Calculated properties

- 5-atom Sb cluster on TiN(111) terminated by a complete NH layer at the positions of the next N layer, adsorbed without reacting with the surface: r²SCAN+rVV10 (remark: this method missed its lab check; an idealized termination) energy of the heaped or upright form less the flat-lying form 0.31 eV
- Ti-substituted Pca2₁ Hf0.5Zr0.5O2, 6.25% of cation sites, (001)-oriented film at +1% biaxial strain, single Hf15Zr15Ti2O64 special quasirandom structure, lowest unconstrained polarization-switching path found for 32 formula units: r2SCAN meta-GGA (remark: not checked against measurements; the path passes a structure below both polar states) ferroelectric switching barrier 8.9 meV per formula unit
- amorphous InGaO_x (In/Ga = 3/1), In atom (bonded to 6 O; 3.93 Å from the defect) at an O vacancy (charge 0; the missing O was bonded to 2 In and 1 Ga; nearest metals Ga at 1.6 Å, In at 2.0 Å, In at 2.2 Å, Ga at 3.0 Å and In at 3.5 Å): r2SCAN meta-GGA (remark: such values missed their lab check, which had only other elements; a learned potential made the glass) ¹¹⁵In nuclear quadrupole coupling constant (C_Q) 277 MHz, quadrupole asymmetry parameter η 0.65
- rutile titania, hydrogen at an interstitial site, charge 0, spin 1/2, about C1 symmetry, nucleus: Ti with 6 O at 1.88 to 2.02 Å, 2.83 Å from the atom with the most spin: r²SCAN on HSE06 geometries Voronoi spin population of the atom 0.163 electrons
- N* on clean Mo(110), adsorbate surface density 0.89 × 10¹⁸ m⁻²: vdW-DF2 (remark: the same calculation in r2SCAN+rVV10 missed its lab check) electronic adsorption energy ΔE_ads, exothermic negative -6.57 eV, binding energy relative to ½ N2 (negative = more stable than ½ N2) -1.45 eV
- excess Zr atom in non-crystalline W2N, starting positions at the largest voids, after relaxation, mean over sites: PBEsol on r²SCAN geometries (remark: not checked against measurements; a learned potential made the glass) solution energy relative to bulk Zr -1.70 eV
- m-hafnia, lanthanum-on-hafnium substitution, charge +1, spin 1, about C1 symmetry, nucleus: Hf with 7 O at 2.02 to 2.29 Å, 3.92 Å from the atom with the most spin: DD-PBE0 on HSE06 geometries (remark: a lower, rearranged state exists; the isotropic part lacks core polarization) ¹⁷⁷Hf Fermi contact hyperfine interaction 2.60 MHz, axial part (A∥ − A_iso)/2 of the ¹⁷⁷Hf hyperfine tensor 1.75 MHz
- silicon (Fd-3m), Cu_i at the (111) ESF, net charge +1, measured from its minimum-energy position in the bulk: PBEsol on rescaled r²SCAN geometries (VASP) (remark: not checked against measurements; the reference site may not be converged) site energy ΔE for 4-fold Si coordination, 0.4 Å from the central plane of the planar defect -0.051 eV
- individual Cu ad-atom on Cu(100) whose topmost layer has one in four atoms replaced by Sn: r²SCAN+rVV10 (remark: the adatom is partly embedded, or the surface buckles under it; the added element's arrangement is assumed) nearest Cu neighbor distance at the minimum-energy binding site 2.34 Å, vertical distance above the outermost atom of the clean surface, at the minimum-energy site 1.07 Å, q_Bader at the most stable adsorption site -0.02 e, abs(μ_spin) on the adatom (Hirshfeld, lowest site) 0.00 μB
- amorphous Ta3N5, reaction Ta-N + HF → Ta-F + H-N of one molecule with one Ta-N bond, at one 2.16 Å bond picked as typical, with the attacked Ta bonded to 7 N, and the leaving N to 4 Ta at angles of 101°, 102° and 138° to the bond: r²SCAN+rVV10 (remark: a learned potential made the glass; other bonds change too; the molecule falls apart with no barrier; the search may have missed a lower form) ΔE_ZPE for the reaction (starting from the free gas and the empty glass) 0.11 eV
- a-InGaZnO (In:Ga:Zn = 3:1:1), O atom (neighbours Zn at 1.94 Å (which has 4 O), Zn at 2.00 Å (4 O), In at 2.11 Å (4 O); 3.22 Å from the defect) at an O vacancy (charge +1; the missing O was bonded to 2 In and 2 Zn; nearest metals Zn at 1.7 Å, In at 2.1 Å, Zn at 2.3 Å, In at 2.4 Å and In at 3.8 Å): LAK on r²SCAN geometries (remark: a learned potential made the glass; it may ionize in a larger cell; this form is never the stable one in HSE06) site-projected s spin magnetisation (PAW sphere) 0.008 electrons, atomic p spin population (PAW sphere) 0.085 electrons
- the Zr adatom on Al-terminated D023 Al3Zr(110), ideal cut, lowest-energy termination: RPBE + transition-state theory with r²SCAN vibrations (remark: the same calculation in r2SCAN missed its lab check on pure metals' adatoms; its lowest form is Zr on Al's site plus Al adatom; a lower path may exist) lg D_defect (D in cm²/s, 300 °C, ⊥ [-110]) -13.4, log10 of the mass-transfer surface diffusivity δs·Ds in cm^3/s across [-110] at 100 °C, stoichiometric composition -46.0, log10 of the mass-transfer surface diffusivity δs·Ds in cm^3/s across [-110] at 300 °C, stoichiometric composition -33.1, log10 of the mass-transfer surface diffusivity δs·Ds in cm^3/s across [-110] at 400 °C, stoichiometric composition -29.5
- C-substituted Pca2₁ Hf0.5Zr0.5O2, 6.25% of cation sites, relaxed lattice parameters and positions (zero stress), one Hf15Zr15C2O64 SQS, no configurational averaging: DFT (PBEsol) (remark: not checked against measurements) B_VRH 197 GPa, modulus of rigidity (Hill average) 93 GPa
- elementary step NH3(ads) + F(ads) → NH2(ads) + HF(ads) on the Al-terminated (110) surface of Al3Ti: rev-vdW-DF2 (remark: this method missed its lab check; a lower minimum lies just before the saddle) activation energy Ea (reference: reactants adsorbed separately) 1.44 eV
- H2S/zb-ZnS(110) (one molecule per top-layer Zn, 1/3 dissociated into SH and H), band of the S-H stretch of SH bonded to three Zn (2 modes per cell), simulation cell of 1.2 nm²: DFT (PBEsol) bond length averaged over the stretching bonds 1.369 Å
- interstitial O in amorphous InGaZnO4 (cooled at 270 K/ps), at a site where it rests at charge 0 as a peroxide ion, with O bonded to Zn at 1.94 Å, Zn at 1.98 Å, and O bonded to Zn at 1.93 Å, In at 2.15 Å: r2SCAN meta-GGA (remark: a learned potential made the glass; not checked against measurements, and a related check on crystals missed; a single hole may be bound too weakly; one site in one model) (0/-) CTL below the CBM 0.63 eV, (-/2-) CTL below the CBM 0.53 eV, (0/-) CTL above the VBM 0.60 eV, (-/2-) CTL above the VBM 0.70 eV